Computed values

Hf2Pd in I4/mmm, +1% biaxial strain in the (001) plane by revPBE => lowest optical phonon at the zone centre (negative if imaginary) 106.8 cm⁻¹
In3As2Sb in I-4m2 by LDA => shear modulus (Hill average) 25.81 GPa, Young's modulus (Hill average) 67.13 GPa, elastic constant C11 96.15 GPa, elastic constant C12 27.89 GPa, elastic constant C13 44.67 GPa, elastic constant C33 77.98 GPa
L12 ScRh3 by PET-OMAD-S (machine-learned potential) => longitudinal speed of sound in a polycrystal 5.433 km/s, transverse speed of sound in a polycrystal 2.850 km/s, elastic Debye temperature 389.4 K
AuCu3-type LuPt3 by r2SCAN => density of states within about 0.2 eV of the Fermi level 0.649 states/eV per atom, mean Fermi velocity 4.169 10⁵ m/s, Drude plasma energy (mean over directions) 5.013 eV, resistivity times mean free path, ρλ (mean over directions) 10.06 10⁻¹⁶ Ω m²